Simulation summary

| Crystal | Space group | Functional | Remark | Static εr |
|---|---|---|---|---|
| tetragonal MgBaAsH | P4/nmm, no. 129 | GGA-PBEsol | - | 15.6 |
| tetragonal NbTaSr2N2O4 | I4, no. 79 | GGA-PBEsol | doubtful | 47.7 |
| monoclinic GaInP2 | Cm, no. 8 | r²SCAN | - | 12.3 |
| monoclinic HgMg3O2S2 | C2, no. 5 | GGA-PBEsol | doubtful | 10.2 |
| monoclinic ScLiNaSbS4 | P2/m, no. 10 | GGA-PBEsol | - | 45.0 |
| K2MgSnS4 | I-42m | GGA-PBEsol | - | 8.4 |
| tetragonal AlNaPo2 | I4/mcm, no. 140 | GGA-PBEsol | doubtful | 18.5 |
| NaLiWO4 | R3 | r²SCAN | - | 4.7 |
| monoclinic Sr4Li4AsP3 | Pm, no. 6 | GGA-PBEsol | doubtful | 19.1 |
| monoclinic Ga2AlLi3O6 | Cm, no. 8 | r²SCAN | - | 8.8 |
| monoclinic Nb2AlYO8 | C2, no. 5 | GGA-PBEsol | - | 30.9 |
| tetragonal SnZrHf2O8 | P-42m, no. 111 | GGA-PBEsol | - | 34.5 |